Simulation summary

1. Ti$_{3}$Ge$_{2}$Si$_{4}$ (space group C222, No. 21): HSE06 hybrid DFT density of states within about 0.2 eV of the Fermi level 0.329 states/eV per atom
2. tantalum niobium ruthenium nitride (TaNb$_{2}$RuN$_{4}$) (space group P3m1, No. 156): DFT (PBEsol) (remark: without LO-TO splitting) highest zone-center phonon frequency 633 cm⁻¹
3. ordered In$_{0.25}$Ga$_{0.75}$P (space group Amm2, No. 38): DFT (PBEsol) (remark: doubtful) mean electronic relative permittivity 10.20, long-wavelength refractive index (mean over directions) 3.194
4. Sr-Zn-In-Ga compound SrZn$_{2}$InGa (space group I4mm, No. 107): HSE06 hybrid DFT (remark: doubtful: it includes the strain energy of another functional's geometry) formation energy -0.32 eV per atom